Simulation summary

SrCa5Ga4P8 (C2, #5) by hybrid DFT (HSE06) → energy relative to the composition-weighted average of Sr3Ga2P4 and Ca3Ga2P4 in their C2/c forms 15.84 meV/atom